DFT results

Task: estimate the r2SCAN+rVV10 result for triclinic C14H14N12O6Zn (space group P-1).
Answer: E_form -0.24 eV/atom

Task: estimate the r2SCAN+rVV10 result for Cs4GeCl6 (space group R-3c).
Answer: E_form -1.98 eV/atom